First-principles data

Crystal; Symmetry; Case; Functional; Remark; Result
AlO3Rh; P63/mmc, #194; nitrogen-for-oxygen substitution (4-fold site), 16.7% N doping; DFT-PBEsol; -; "unit cell dimension a 3.110 Å; lattice parameter c 11.86 Å; mean dopant–neighbour distance over the 4 closest atoms 2.013 Å; atomic volume change ΔΩ/Ω_0 0.552 %"
Ga2LiPd; Fm-3m, #225; lead-for-gallium substitution, 1 of 16 replaced; DFT-PBE; -; "unit cell dimension a 6.252 Å; mean dopant–neighbour distance over the 8 closest atoms 2.820 Å; atomic volume change ΔΩ/Ω_0 3.034 %"
silver tetrachloroaluminate; C2/m, #12; -; PBE+D3(BJ); -; "unit cell dimension a 11.60 Å; lattice parameter b 3.501 Å; lattice parameter c 6.801 Å; mass density 3.428 g cm⁻³; mean nearest-neighbour (NN) spacing 2.393 Å; β (conventional cell) 104.0 deg"
In2Ga3AlSbAs5; Cm; Ge substituting for In (next to 2 As and 2 Sb), 1 in 6; DFT-PBEsol; -; "unit cell dimension a 15.37 Å; lattice parameter b 4.137 Å; lattice parameter c 9.908 Å; mean dopant–neighbour distance over the 4 closest atoms 2.541 Å; atomic volume change ΔΩ/Ω_0 -0.675 %"
cadmium(II) chloride; -; free-standing 2D crystal, with +0.8% equibiaxial strain applied in the sheet plane; DFT-PBEsol; -; "unit cell dimension a 3.846 Å; height difference Δz between the highest and lowest atoms 2.842 Å"
C5Hf2NbTa2; Cm, #8; lead-for-tantalum substitution (site 2 of 2), 1 of 6 replaced; DFT-r2SCAN; -; "unit cell dimension a 5.614 Å; lattice parameter b 3.242 Å; lattice parameter c 13.29 Å; mean dopant–neighbour distance over the 6 closest atoms 2.386 Å; atomic volume change ΔΩ/Ω_0 2.797 %"
CdMnO2; R-3m, #166; aluminum-for-manganese substitution, 1 of 7 replaced; DFT-PBE; not the ground state; "unit cell dimension a 3.238 Å; lattice parameter c 16.22 Å; mean dopant–neighbour distance over the 6 closest atoms 2.000 Å; atomic volume change ΔΩ/Ω_0 -0.830 %"
TaS2; R-3m; I substituting for S (site 2 of 2), 1 in 16; PBE+D3(BJ); -; "unit cell dimension a 3.372 Å; lattice parameter c 35.85 Å; mean dopant–neighbour distance over the 3 closest atoms 2.858 Å; atomic volume change ΔΩ/Ω_0 4.526 %"
NiPt; R-3m, #166; -; DFT-PBEsol; -; "unit cell dimension a 2.679 Å; lattice parameter c 12.55 Å; mass density 16.20 g cm⁻³; mean nearest-neighbour (NN) spacing 2.602 Å; minimum atomic pair distance r_min 2.602 Å"
Se2Te2TiZr; Pm, #6; phosphorus-for-selenium substitution (next to 2 Ti and 1 Zr), 1 of 8 replaced; PBE+D3(BJ); -; "unit cell dimension a 6.212 Å; lattice parameter b 3.680 Å; lattice parameter c 6.372 Å; mean dopant–neighbour distance over the 3 closest atoms 2.447 Å; atomic volume change ΔΩ/Ω_0 -1.033 %"
KNiS2; C2/c, #15; -; DFT-PBE; -; "unit cell dimension a 6.874 Å; lattice parameter b 10.80 Å; lattice parameter c 5.528 Å; mass density 2.841 g cm⁻³; mean nearest-neighbour (NN) spacing 2.444 Å; β (conventional cell) 112.7 deg"
HfNbGe4; F222; -; DFT-PBE; -; "unit cell dimension a 5.154 Å; lattice parameter b 8.841 Å; lattice parameter c 9.041 Å; mass density 9.060 g cm⁻³; mean nearest-neighbour (NN) spacing 2.691 Å; average distance d_avg from Hf to the 10 nearest atoms 2.864 Å"
AgAlCd2Te4; Pmm2, #25; iodine-for-tellurium substitution (next to 1 Ag, 1 Al and 2 Cd), 1 of 16 replaced; DFT-r2SCAN; -; "unit cell dimension a 4.654 Å; lattice parameter b 9.123 Å; lattice parameter c 6.356 Å; mean dopant–neighbour distance over the 4 closest atoms 3.135 Å; atomic volume change ΔΩ/Ω_0 1.559 %"
O4TaTi; I41md, #109; -; DFT-PBE; -; "unit cell dimension a 6.740 Å; lattice parameter c 6.064 Å"
ordered Sn0.25Ge0.75Te; Cm, #8; -; DFT-r2SCAN; -; "unit cell dimension a 7.830 Å; lattice parameter b 4.257 Å; lattice parameter c 14.39 Å; mass density 6.016 g cm⁻³; mean nearest-neighbour (NN) spacing 2.841 Å; average distance d_avg from Sn to the 6 nearest atoms 3.185 Å"
GeHgSe2; Pmn21, #31; -; DFT-PBEsol; -; "unit cell dimension a 3.921 Å; lattice parameter b 4.519 Å; lattice parameter c 10.55 Å; mass density 7.655 g cm⁻³; mean nearest-neighbour (NN) spacing 2.492 Å; minimum atomic pair distance r_min 2.426 Å"